Simulation summary

1. beta-Ga2O3 (space group C2/m), Ti on Ga's site next to Zn on Ga's site, charge +1, spin 1/2, on the Ga site with 4 O at a mean 1.84 Å and the Ga site with 6 O at a mean 2.00 Å, about C1 symmetry, nucleus: O with 2 Ga at 1.91 to 2.04 Å and 1 Zn at 1.99 Å, with the most spin: HSE06 hybrid DFT net p spin on the atom (in its PAW sphere) 0.604 electrons
2. α-Al2O3 (space group R-3c), interstitial Ru, charge -1, spin 1/2, about C1 symmetry, nucleus: O with 3 Al at 1.83 to 1.93 Å and 1 Ru at 2.25 Å, 2.25 Å from the atom with the most spin: HSE06 hybrid DFT (remark: this charge is never the stable one) net p spin on the atom (in its PAW sphere) 0.059 electrons
3. zircon-type O4SiZr, pair made of an oxygen-site vacancy and a hydrogen interstitial, charge -2, spin 1/2, about C1 symmetry, nucleus: O with 1 Si at 1.62 Å and 2 Zr at 2.19 to 2.21 Å, 3.71 Å from the atom with the most spin: HSE06 hybrid DFT net p spin on the atom (in its PAW sphere) 0.007 electrons
4. hafnon (HfO4Si), pair made of a lanthanum substitutional on hafnium and a hydrogen interstitial, charge +2, spin 1, about C1 symmetry, nucleus: O with 1 Si at 1.65 Å and 1 Hf at 2.09 Å, with the most spin: HSE06 hybrid DFT (remark: the defect's images may have set the spin's place) net p spin on the atom (in its PAW sphere) 0.475 electrons
5. w-AlN, pair made of a carbon substitutional on nitrogen and a magnesium substitutional on aluminum, charge 0, spin 1, about Cs symmetry, nucleus: N with 4 Al at 1.87 to 1.92 Å, 3.11 Å from the atom with the most spin, mean of 2 alike: HSE06 hybrid DFT (remark: the ground state is unsure) net p spin on the atom (in its PAW sphere) 0.045 electrons
6. bixbyite In2O3 (space group Ia-3, no. 206), pair made of a nitrogen substitutional on oxygen and a titanium substitutional on indium, charge +3, spin 1/2, on the In site with 6 O at a mean 2.19 Å, about C1 symmetry, nucleus: O with 1 N at 1.34 Å and 1 Ti at 1.98 Å, 1.34 Å from the atom with the most spin: HSE06 hybrid DFT net p spin on the atom (in its PAW sphere) 0.219 electrons
7. monoclinic HfO2 (space group P21/c), F on O's site next to Sn on Hf's site, charge 0, spin 1/2, on the O site with 3 Hf at a mean 2.08 Å, about C1 symmetry, nucleus: O with 3 Hf at 2.12 to 2.22 Å and 1 Sn at 2.32 Å, 2.32 Å from the atom with the most spin: HSE06 hybrid DFT (remark: this charge is never the stable one) net p spin on the atom (in its PAW sphere) 0.043 electrons
8. ordered Hf0.5Zr0.5O2 (space group Pc, no. 7), pair made of a gallium substitutional on hafnium and a tantalum substitutional on hafnium, polar orthorhombic phase, Hf and Zr in alternate (001) planes, charge -1, spin 1/2, about C1 symmetry, nucleus: O with 1 Ta at 2.04 Å, 1 Zr at 2.13 Å and 1 Hf at 2.15 Å, 2.04 Å from the atom with the most spin: HSE06 hybrid DFT net p spin on the atom (in its PAW sphere) 0.003 electrons